DFT results

At the ωB97M-V/SMD//B3LYP-D4 level, H3PO4 attack on a Ga(OH)2(H2O)-AsH2 cluster representing GaAs with Ga–As bond rupture in aqueous medium (plus 6 explicit H2O, etchant conc. 1 M, route beginning with attachment of the incoming group to the metal) (remark: this method missed its lab check; the vibrations don't confirm a saddle; includes the metal's uptake of water; the metal may hold too few waters) shows an electronic energy of the third transition state (Ga–As bond breaking) with respect to the separated reactants of -78.9 kJ/mol.